| crystal | space group | case | functional | remark | result |
|---|---|---|---|---|---|
| Pd₆NbSc | P4/mmm | - | r2SCAN | - | density of states within about 0.4 eV of the Fermi level 0.428 states/eV per atom |
| Pt₆Y₂Si(0001) surface | R3̄m | 11.5 Å thick film | HSE06 | - | work function 4.90 eV |
| Pd5Sn | C2/m | - | OFR2 | doubtful: it includes the strain energy of another functional's geometry | formation energy -0.34 eV per atom |
| In5P3As2 | R-3m | (11-20) surface, 3.9 Å film | BEEF-vdW | - | density of states within about 0.2 eV of the Fermi level 0.292 states/eV per atom |